1. AlLa2Te (R-3m, #166): DFT (PBEsol) C13 46.43 GPa, C33 79.73 GPa, C44 45.94 GPa, Poisson's ratio νH in the Hill approximation 0.314, aggregate compressional wave velocity VP 3.784 km/s, speed of sound (shear waves, polycrystal) 1.972 km/s